Computed values

1. PdIrO4 (P2/m), (10-1) surface, slab: large: r2SCAN OH adsorption energy (r2SCAN) 0.86 eV
2. intermetallic Mn2FeGa2Al(113) (#129), slab: large: r2SCAN OH adsorption energy (r2SCAN) -0.92 eV
3. intermetallic IrAg12Au7Zn8(0001) (#160), slab: large: r2SCAN OH adsorption energy (r2SCAN) 0.53 eV, OOH adsorption energy (r2SCAN) 3.65 eV, E_ads(OH) − E_ads(OOH) (r2SCAN) -3.12 eV
4. Ni6Ge2B(11-21) (#189), slab: large: r2SCAN OH adsorption energy (r2SCAN) -0.76 eV
5. rubidium palladium telluride RbPd2Te2 (#139), (103) slab, slab: large: r2SCAN OH adsorption energy (r2SCAN) 0.40 eV, OOH adsorption energy (r2SCAN) 3.66 eV, E_ads(OH) − E_ads(OOH) (r2SCAN) -3.27 eV
6. palladium rhodium telluride PdRhTe2 (#164), (10-11) slab, slab: large: r2SCAN OH adsorption energy (r2SCAN) 0.91 eV, OOH adsorption energy (r2SCAN) 4.33 eV, E_ads(OH) − E_ads(OOH) (r2SCAN) -3.41 eV
7. TiNb3S6 (Pmma), (100) surface, slab: large: r2SCAN OH adsorption energy (r2SCAN) -2.37 eV
8. Al11Zn10Cu2Pd24Ta (#164), slab: large: r2SCAN OH adsorption energy (r2SCAN) -2.09 eV, N2 adsorption energy (r2SCAN) -0.98 eV, E_ads(OH) − E_ads(N2) (r2SCAN) -1.11 eV
9. lithium bismuthate(001) (#56): r2SCAN OH adsorption energy (r2SCAN) 1.22 eV
10. aluminum iridium oxide AlIr2O6 (#65), (010) slab, slab: large: r2SCAN OH adsorption energy (r2SCAN) 1.15 eV, OOH adsorption energy (r2SCAN) 3.86 eV, E_ads(OH) − E_ads(OOH) (r2SCAN) -2.71 eV
11. intermetallic CuAu6Al2(11-21) (#189), slab: large: r2SCAN OH adsorption energy (r2SCAN) -0.91 eV, COOH adsorption energy (r2SCAN) -1.20 eV, E_ads(OH) − E_ads(COOH) (r2SCAN) 0.29 eV
12. titanium tantalum silicide TiTa2Si6 (#21), slab: large: r2SCAN OH adsorption energy (r2SCAN) -1.62 eV
13. molybdenum digermanide(0001) (#180), slab: large: r2SCAN OH adsorption energy (r2SCAN) -0.70 eV, SH adsorption energy (r2SCAN) -1.19 eV, E_ads(OH) − E_ads(SH) (r2SCAN) 0.49 eV
14. Co2SrGeN(112) (#63): r2SCAN OH adsorption energy (r2SCAN) -1.32 eV, r²SCAN adsorption energy of Cl -2.25 eV, r2SCAN adsorption energy of Cl relative to that of OH -0.93 eV
15. Sc2Zr17Cu6Ga3Si25S4 (Amm2), (001) surface, slab: large: r2SCAN OH adsorption energy (r2SCAN) -1.49 eV, H2O adsorption energy (r2SCAN) -0.72 eV, E_ads(OH) − E_ads(H2O) (r2SCAN) -0.77 eV
16. copper tantalum sulfide CuTaS2 (#164), (0001) slab, slab: large: r2SCAN OH adsorption energy (r2SCAN) 1.45 eV
17. LiNi8Ga3O16 (C2), (001) surface, slab: large: r2SCAN OH adsorption energy (r2SCAN) 0.89 eV, OOH adsorption energy (r2SCAN) 3.73 eV, E_ads(OH) − E_ads(OOH) (r2SCAN) -2.84 eV
18. silver copper tin telluride AgCuSnTe3 (#11), (001) slab: r2SCAN OH adsorption energy (r2SCAN) -0.11 eV, OOH adsorption energy (r2SCAN) 3.43 eV, E_ads(OH) − E_ads(OOH) (r2SCAN) -3.55 eV
19. Pd3AuS4 (P42/m), (121) surface, slab: large: r2SCAN OH adsorption energy (r2SCAN) -0.06 eV, OOH adsorption energy (r2SCAN) 3.17 eV, E_ads(OH) − E_ads(OOH) (r2SCAN) -3.23 eV